{"formula": "amorphous oxide with a metal composition of In:Ga:Zn = 4:1:1", "case": "metal with the most spin at interstitial H (charge 0; with a neutral H atom or a hole on O)", "xc": "HSE06 on r2SCAN geometries", "remark": "a learned potential made the glass; the isotropic part lacks core polarization; such forms are almost never the stable ones; most sites ionize in HSE06", "isotropic ⁶⁷Zn hyperfine coupling (mean over 4 sites where that is Zn) [MHz]": -36.0, "isotropic ⁶⁷Zn hyperfine coupling (lowest of 4 sites where that is Zn) [MHz]": -80.0, "isotropic ⁶⁷Zn hyperfine coupling (highest of 4 sites where that is Zn) [MHz]": 29.0, "scatter (1σ) of the isotropic ⁶⁷Zn hyperfine coupling (over 4 sites where that is Zn) [MHz]": 46}
{"formula": "W", "sg": "Im-3m", "case": "in tension along [111], other stresses relaxed", "xc": "DFT (r2SCAN)", "true axial stress σt under 15% tensile strain [GPa]": 33.7, "true axial stress σt under 17.5% tensile strain [GPa]": 37.0, "true axial stress σt under 20% tensile strain [GPa]": 39.7, "true axial stress σt under 22.5% tensile strain [GPa]": 41.8, "true axial stress σt under 25% tensile strain [GPa]": 42.9, "true axial stress σt under 27.5% tensile strain [GPa]": 42.2}
{"formula": "amorphous InGaZnO4", "case": "O atom (bonded to 2 Ga and 2 Zn; 3.31 Å from the defect) at interstitial H (charge -1; as a hydroxyl; nearest metals Ga at 2.4 Å, Ga at 2.5 Å, Ga at 2.7 Å, In at 2.8 Å and Ga at 2.9 Å)", "xc": "DFT (r2SCAN)", "remark": "not checked against measurements; a learned potential made the glass; it may ionize in a larger cell; metals trap two of the electrons, and in HSE06 such forms are almost never as stable as charge +1; without the cell's charged background, about 0.2 eV higher per unit of positive charge; with the core hole its sign may differ", "ΔEB(O 1s, initial state) with respect to the pristine-film O average [eV]": -0.33, "initial-state O 1s core-level binding energy shift relative to the same atom in the defect-free structure [eV]": -0.04}
{"formula": "ruthenium (0001) surface, bare before adsorption, with 4.0 × 10¹⁴ Cl atoms/cm² adsorbed", "case": "removal of one surface atom as Ru(g), 0.76 nm^2 surface supercell", "xc": "rev-vdW-DF2//r2SCAN+rVV10", "remark": "not checked against measurements; an upper bound", "E_removal (easiest site found, any ligands from the surface) [eV]": 8.62}
{"formula": "CN(ads) on CoSi(100), mixed Co–Si termination", "case": "cell cross-section 1.17 nm^2", "xc": "rev-vdW-DF2", "remark": "not checked against measurements", "mean energy of formation per adspecies at a surface density of 0.9 nm⁻², relative to CH₄(g), NH₃(g) and H₂(g) [eV]": 2.28, "mean energy of formation per adspecies at a surface density of 5.1 nm⁻², relative to CH₄(g), NH₃(g) and H₂(g) [eV]": 2.41, "mean energy of formation per adspecies at a surface density of 6.8 nm⁻², relative to CH₄(g), NH₃(g) and H₂(g) [eV]": 2.45}
{"formula": "amorphous SiO2 with 4.1 OH per nm²", "case": "reaction O-[C4H12NSi]* + MoO2Br2 → O-MoOBr2(O[C4H12NSi])* at a full inhibitor layer of bis(dimethylamino)dimethylsilane (bound by SiMe2(NMe2)2 + H* → SiC4H12N* + C2H7N; 2.1 per nm²), less one molecule per cell,, 1.45 nm² cell, gas at 10 Pa", "xc": "transition-state theory on HSE06-D3(BJ)//r2SCAN+rVV10", "remark": "not checked against measurements; an unconfirmed saddle; one patch of a glass that a learned potential made; the reference layer relaxed to a lower form; the slab has a lower form; with estimated vibrations", "log k (base 10, k in s⁻¹) for the surface reaction from the adsorbed state at 400 °C": -0.2}
{"formula": "one copper atom replacing a host atom 1.9 Å beneath the (0001) face of ferromagnetic cobalt", "xc": "RPBE on rescaled rev-vdW-DF2 geometries", "remark": "the same calculation in rev-vdW-DF2 missed its lab check on pure metals", "Cu_Co defect formation energy (μ_Cu from solid Cu, μ_Co from ferromagnetic bulk Co) [eV]": 0.55, "segregation energy E_seg with respect to the same type of site at a depth of 4.0 Å (negative if this site is favoured) [eV]": 0.10}
{"formula": "AlN(10-10) (clean surface)", "case": "surface Al atom (bonded to 3 N, and to Cl of the adsorbate; 0.1 Å above the adsorbate-free surface's top heavy atom) beside reacted BCl3 (split into BCl2 (on Al and N) and Cl (on Al)), adsorption density 1.08 nm⁻²", "xc": "r2SCAN ΔSCF on r2SCAN+rVV10 geometries", "remark": "its lab check passed, but had no case like this; other products may be lower", "aluminum 2p3/2 core-electron binding energy shift (ΔCEBE) from the same level in the substrate [eV]": 0.17, "initial-state part of BE(Al 2p3/2) − BE(substrate Al 2p3/2) [eV]": 0.01, "Al 2p3/2 core-level shift from the substrate line (final-state part only) [eV]": 0.16}
{"formula": "HCOOH* dissociation into HCO* and OH* on Cu(111)", "xc": "harmonic transition-state theory on rev-vdW-DF2", "remark": "this method missed its lab check on barriers", "log10 of the forward rate constant in s⁻¹ at 200 °C": -1.3, "log10 of the forward rate constant in s⁻¹ at 300 °C": 1.0, "log10 of the forward rate constant in s⁻¹ at 400 °C": 2.6, "log10 of the reverse reaction rate per site in s⁻¹ at unit coverages and 300 °C": 8.4, "log10 of the reactive sticking coefficient at 300 °C": -11.5}
{"formula": "corundum (Al₂O₃)", "case": "vacancy on the Al sublattice, charge -2, spin 1/2, about C1 symmetry, nucleus: O with 3 Al at 1.77 to 1.84 Å, 2.7 Å from the atom with the most spin", "xc": "DD-PBE0 on HSE06 geometries", "isotropic hyperfine parameter a for ¹⁷O [MHz]": -4.79, "¹⁷O anisotropic HFCC A_aniso (A∥ = A_iso + 2A_aniso) [MHz]": -3.95, "electric quadrupole interaction constant eQV_zz/h of O-17 [MHz]": 3.98, "atomic spin population (Voronoi partitioning) [electrons]": 0.020}
{"formula": "p(2×2) asymmetric-dimer structure of clean Si(100)", "case": "reaction Ge2H6 → GeH3* + GeH3*, A = 1.18 nm², P = 10 Pa", "xc": "transition-state theory on HSE06-D3(BJ)//r2SCAN+rVV10", "remark": "r2SCAN+rVV10 missed its lab check on sticking probabilities; a lower path may exist; with estimated vibrations", "log k (base 10, k in s⁻¹) for the surface reaction from the adsorbed state at 250 °C": 5.8}
{"formula": "atomic O adsorbed on diamond(100)-(2×1), with one H on each dimer atom", "case": "coverage 0.99 per nm², reacted: OH (with H from the surface, on C)", "xc": "r2SCAN+rVV10", "remark": "not checked against measurements", "reactive adsorption energy relative to the gas-phase molecule (negative = exothermic) [eV]": -4.53, "reactive adsorption energy (against half a free O2 molecule) [eV]": -1.70}